{"compound": "Ta2B", "space_group": "I4/mcm", "method": "DFT-PBEsol", "out-of-plane (c-axis) ρλ product [10⁻¹⁶ Ω m²]": 7.308}
{"compound": "Cu5Sn", "space_group": "P-6m2", "method": "DFT-PBEsol", "out-of-plane (c-axis) ρλ product [10⁻¹⁶ Ω m²]": 9.415}
{"compound": "anti-CdI2-type tantalum hemicarbide", "method": "DFT-PBE", "out-of-plane (c-axis) ρλ product [10⁻¹⁶ Ω m²]": 19.92}
{"compound": "Zr2VCN2", "space_group": "P-3m1", "system": "keeping the Ti2VCN2 lattice", "method": "DFT-PBE", "remark": "doubtful", "out-of-plane (c-axis) ρλ product [10⁻¹⁶ Ω m²]": 13.92}
{"compound": "PdSTe", "space_group": "P3m1", "method": "PBE+D3(BJ)", "out-of-plane (c-axis) ρλ product [10⁻¹⁶ Ω m²]": 16.50}
{"compound": "Hf2NbCN2", "space_group": "I4mm", "system": "keeping the Hf2ZrCN2 lattice", "method": "DFT-PBEsol", "out-of-plane (c-axis) ρλ product [10⁻¹⁶ Ω m²]": 23.74}
{"compound": "W4Ti", "space_group": "R-3m", "method": "DFT-PBEsol", "out-of-plane (c-axis) ρλ product [10⁻¹⁶ Ω m²]": 14.22}
{"compound": "CuAl2-type Ta2Ni", "space_group": "I4/mcm", "method": "DFT-PBEsol", "remark": "doubtful", "out-of-plane (c-axis) ρλ product [10⁻¹⁶ Ω m²]": 8.118}
{"compound": "Nb2TaCN2", "space_group": "P3m1", "method": "DFT-PBEsol", "out-of-plane (c-axis) ρλ product [10⁻¹⁶ Ω m²]": 34.30}
{"compound": "TiVMoC2", "space_group": "R3m", "method": "DFT-PBE", "out-of-plane (c-axis) ρλ product [10⁻¹⁶ Ω m²]": 13.53}
{"compound": "YCo2Ge2", "space_group": "I4/mmm", "method": "DFT-PBEsol", "out-of-plane (c-axis) ρλ product [10⁻¹⁶ Ω m²]": 10.07}
{"compound": "PdAgCuIn", "space_group": "P3m1", "method": "DFT-PBEsol", "out-of-plane (c-axis) ρλ product [10⁻¹⁶ Ω m²]": 11.98}
{"compound": "IrO2", "space_group": "P42/mnm", "method": "DFT-PBE", "out-of-plane (c-axis) ρλ product [10⁻¹⁶ Ω m²]": 16.13}
{"compound": "WCoGe2Si2", "space_group": "P4/mmm", "system": "keeping the WMoGe2Si2 lattice", "method": "DFT-PBEsol", "out-of-plane (c-axis) ρλ product [10⁻¹⁶ Ω m²]": 22.61}
{"compound": "Nb2Zr2CN", "space_group": "P4mm", "method": "DFT-PBEsol", "out-of-plane (c-axis) ρλ product [10⁻¹⁶ Ω m²]": 25.76}
{"compound": "LuPd2", "space_group": "I4/mmm", "system": "keeping the LuAg2 lattice", "method": "DFT-PBE", "out-of-plane (c-axis) ρλ product [10⁻¹⁶ Ω m²]": 11.32}
{"compound": "Be (beryllium)", "space_group": "P6_3/mmc", "system": "at p = 4 GPa", "method": "DFT-PBEsol", "out-of-plane (c-axis) ρλ product [10⁻¹⁶ Ω m²]": 24.96}
{"compound": "IrRhNiAl3", "space_group": "P3m1", "method": "DFT-PBEsol", "out-of-plane (c-axis) ρλ product [10⁻¹⁶ Ω m²]": 12.32}
{"compound": "HfV2WN2", "space_group": "P4mm", "method": "DFT-PBEsol", "out-of-plane (c-axis) ρλ product [10⁻¹⁶ Ω m²]": 13.47}
{"compound": "Ti2HfCN2", "space_group": "P3m1", "method": "DFT-PBE", "out-of-plane (c-axis) ρλ product [10⁻¹⁶ Ω m²]": 11.75}
{"compound": "PtNiSi", "space_group": "P3m1", "method": "DFT-PBE", "out-of-plane (c-axis) ρλ product [10⁻¹⁶ Ω m²]": 11.52}
{"compound": "AuAg2Bi", "space_group": "P-6m2", "method": "DFT-PBEsol", "out-of-plane (c-axis) ρλ product [10⁻¹⁶ Ω m²]": 12.49}
{"compound": "CoCuAl", "space_group": "I4mm", "system": "keeping the CoAgAl lattice", "method": "DFT-PBEsol", "out-of-plane (c-axis) ρλ product [10⁻¹⁶ Ω m²]": 13.29}
{"compound": "SrCu2As2", "space_group": "I4/mmm", "method": "DFT-PBEsol", "out-of-plane (c-axis) ρλ product [10⁻¹⁶ Ω m²]": 16.20}
{"compound": "CaNi2P2", "space_group": "I4/mmm", "system": "keeping the LaNi2P2 lattice", "method": "DFT-PBEsol", "out-of-plane (c-axis) ρλ product [10⁻¹⁶ Ω m²]": 10.79}
{"compound": "LaNi2Ge2", "space_group": "I4/mmm", "system": "keeping the LaNi2P2 lattice", "method": "DFT-PBE", "out-of-plane (c-axis) ρλ product [10⁻¹⁶ Ω m²]": 8.758}
{"compound": "Zr2TiC3", "space_group": "P-3m1", "method": "DFT-PBE", "out-of-plane (c-axis) ρλ product [10⁻¹⁶ Ω m²]": 25.64}